a freestanding (001)-oriented monoclinic ZrO2 (P21/c) thin film with a thickness of 6 cation layers (2×1 cell, bare, doped with 2 In for Zr and 1 O vacancy per 54 Å² cell, dopants in the middle layers) was studied in LDA on r²SCAN+rVV10 geometries (remark: not checked against measurements; the doped film is only metastable), where its solution energy (taking up bixbyite In2O3 and giving off monoclinic ZrO2) equals 0.865 eV per In and its magnitude of the change on doping in the vacuum-level step equals 0.29 eV.
Within one-shot HSE06 on r²SCAN+rVV10 orbitals and geometries, a free-standing (0001) film of 7 cation layers cut from wurtzite (P63mc) GaN (2×2 cell, with 3 × (OH⁻ added on the positive face and H⁺ added on the negative face), doped with 1 In for Ga per 35 Å² cell, dopants in the outermost cation layer at the polarization's positive face) (remark: not checked against measurements) is found to have a solution energy (taking up wurtzite InN and giving off wurtzite GaN) of -0.807 eV per In.
a freestanding (001)-oriented monoclinic Hf0.5Zr0.5O2 (P21/c) thin film with a thickness of 6 cation layers (Hf and Zr in alternate planes, 2×1 cell, bare, doped with 2 In for Hf and 1 O vacancy per 53 Å² cell, dopants in the outermost cation layer at the face with the lower vacuum level before doping) was studied in PBEsol on r²SCAN+rVV10 geometries (remark: not checked against measurements), where its solution energy (taking up bixbyite In2O3 and giving off monoclinic HfO2) equals -0.025 eV per In and its change on doping in the vacuum-level step (face with the higher vacuum level before doping minus face with the lower vacuum level before doping) equals 0.05 eV.